Calculated properties

AgGa2Al3 (#12), (010) face, 13.0 Å film / mBEEF / vacuum work function 4.30 eV
Hf3Rh2NiGa3 (#189), (10-10) face, 12.3 Å film / PBEsol / vacuum work function 4.08 eV
Au2Zn3 (Fdd2), (100) surface, 9.2 Å film / mBEEF / vacuum work function 4.84 eV
Mg2Sc2Pt3 (R-3m), (10-11) surface, 11.6 Å film / HSE06 / vacuum work function 2.94 eV
MgAg2Cu (#225), (110) face, 6.7 Å film / SOGGA (remark: doubtful: the k-mesh, or the interpolation on it, may be too coarse) / vacuum work function 4.19 eV
Nb4CrN5 (#87), (001) face, 4.3 Å film / r²SCAN+rVV10 / vacuum work function 2.96 eV
Au8CuIn2 (Immm), (001) surface, 5.9 Å film / PBEsol (remark: doubtful) / vacuum work function 4.83 eV
ZrCoC (#189), (10-10) face, 5.1 Å film / r²SCAN+SOC / vacuum work function 3.32 eV
Sc3Sb2Te, film, in (010) orientation,, about 12 Å thick ({110} on the underlying cubic axes) / rVV10 / vacuum work function 4.22 eV
Hf3SSe2Te3, neutral sulfur vacancy defect in a sheet, 36-atom cell / r2SCAN (remark: doubtful) / vacuum work function 4.58 eV
BaGaAl (#129), (100) face, 8.9 Å film / r2SCAN / vacuum work function 2.73 eV
Hf2WGa2 (#127), (100) face, 3.4 Å film / PBEsol / vacuum work function 4.04 eV
MoRh4Pt4 (#139), (100) face, 12.2 Å film / HSE06 / vacuum work function 5.06 eV
IrAu2Zn5 (#139), (100) face, 6.0 Å film / r2SCAN (remark: doubtful: the cells may differ in a second way, such as a distortion that only some of them made, so their differences needn't come from the stated change) / vacuum work function 4.59 eV
NbCuAl (#107), (110) face, 8.1 Å film / HSE06 / vacuum work function 4.31 eV
FeCo3Ni2 (P3m1), (11-20) surface, 4.9 Å film / r2SCAN / vacuum work function 4.36 eV
CoPdNi2 (#119), (100) face, 3.6 Å film / PBEsol / vacuum work function 5.04 eV
ZrPdGe (#62), (001) face, 3.8 Å film / r2SCAN / vacuum work function 3.49 eV
PtAg3 (#166), (11-20) face, 8.4 Å film / r²SCAN+SOC / vacuum work function 4.25 eV
Hf2CN (P4/nmm), (100) surface, 9.7 Å film / HSE06 / vacuum work function 3.06 eV
CuGa2Te4, (101) film, about 10 Å thick (on the ordered crystal's own axes), with S for the outermost Te / HSE06 / vacuum work function 5.92 eV
La5Zn4Al (#123), (110) face, 10.4 Å film / r2SCAN / vacuum work function 2.88 eV
ZrAg4 (#71), (001) face, 7.3 Å film / HSE06 / vacuum work function 3.26 eV
Ru4RhAl5, film, in (110) orientation,, about 9 Å thick ({310} on the underlying cubic axes), with Ga for the outermost Al / HSE06 / vacuum work function 4.21 eV